Calculated properties

the reactant complex of the gas-phase protolysis Al(CH3CH(CH3)O)(CH3)2 + CH3OH → Al(CH3O)(CH3)2 + CH3CH(CH3)OH, singlet / ωB97X-D3(BJ) / Al-O distance (bond that the reaction breaks): 1.76 Å / Al-O Mayer bond order (bond that the reaction breaks): 0.94 / H-O distance (bond that the reaction breaks): 0.98 Å / H-O Mayer bond order (bond that the reaction breaks): 0.90 / Al-O distance (bond that the reaction forms): 1.99 Å / Al-O Mayer bond order (bond that the reaction forms): 0.46
transition state of the gas-phase ligand exchange Ir(hfac)(CO)2 + AlCl3 → IrCl(CO)2 + Al(hfac)Cl2, singlet path, step 2 of 2; hfac: hexafluoroacetylacetonate / ωB97X-D3(BJ) / Al-O distance (bond that the reaction forms): 1.88 Å / Al-O Mayer bond order (bond that the reaction forms): 1.15
transition state of the gas-phase ligand exchange Ir(acac)(cod) + Al(CH3)2Cl → Ir(cod)Cl + Al(acac)(CH3)2, singlet path, step 2 of 2; acac: acetylacetonate, cod: 1,5-cyclooctadiene / ωB97X-D3(BJ) / Al-O distance (bond that the reaction forms): 1.85 Å / Al-O Mayer bond order (bond that the reaction forms): 0.81
intermediate of the gas-phase ligand exchange Ru(acac)2(CO)2 + AlCl3 → Ru(acac)Cl(CO)2 + Al(acac)Cl2, singlet, with both the old and the new bonds; acac: acetylacetonate / ωB97X-D3(BJ) / Al-O distance (bond that the reaction forms): 1.90 Å / Al-O Mayer bond order (bond that the reaction forms): 1.11